First-principles data

* underdense amorphous InGaZnO4 of density 4.75 g/cm³, 10 O atoms (those within 4 Å of the defect) at an O vacancy holding one H (charge +1; as H on metal; the missing O was bonded to 2 In and 1 Ga; nearest metals Ga at 1.7 Å, In at 2.0 Å, In at 2.4 Å, Ga at 3.3 Å and Zn at 3.8 Å): DFT (r2SCAN) (remark: not checked against measurements; a learned potential made the glass; without the cell's charged background, about 0.2 eV higher per unit of positive charge) average defect-induced change in the initial-state O 1s binding energy of the same atoms 0.36 eV